Task: estimate the DFT-r2SCAN result for a (022̄1)-oriented Co₈Hf₂NbSc surface in R3m.
Answer: surface energy γ 2.51 J/m^2

Q: What does r2SCAN+rVV10 give for a (100)-oriented Hg₄STe₃ surface in P4̄m2?
A: The surface energy γ is 0.26 J/m^2.

Task: estimate the DFT-r2SCAN result for a (100)-oriented Ag₂O₃Si surface in Cmc2₁.
Answer: surface energy γ 0.52 J/m^2

Q: What does DFT-r2SCAN give for a (011)-oriented CuIrLa surface in Imma?
A: The surface energy γ is 1.23 J/m^2.

Q: What does DFT-r2SCAN give for the (010) surface of Ag2HgSiSeS3 in Cm?
A: The surface energy γ is 0.34 J/m^2.

Q: What does DFT-r2SCAN give for a (0001)-oriented HfSc surface in P6̄m2?
A: The surface energy γ is 1.71 J/m^2.

Task: estimate the DFT-r2SCAN result for a (213̄1)-oriented GaHfRu surface in P6̄2m.
Answer: surface energy γ 2.02 J/m^2

Q: What does r2SCAN+rVV10 give for a (103)-oriented Ba₂F₂Te surface in I4/mmm?
A: The surface energy γ is 0.53 J/m^2.

Task: estimate the r2SCAN+rVV10 result for a (110)-oriented sulvanite-type Cu₃NbTe₄ surface.
Answer: surface energy γ 0.72 J/m^2

Q: What does r2SCAN+rVV10 give for a (310)-oriented Co₇Fe₃ surface in C2/m?
A: The surface energy γ is 3.03 J/m^2.

Q: What does r2SCAN+rVV10 give for a (110)-oriented elpasolite AgCl₆Cs₂Sb surface?
A: The surface energy γ is 0.30 J/m^2.

Task: estimate the r2SCAN+rVV10 result for a (010)-oriented orthorhombic CaO₃Zr surface.
Answer: surface energy γ 1.49 J/m^2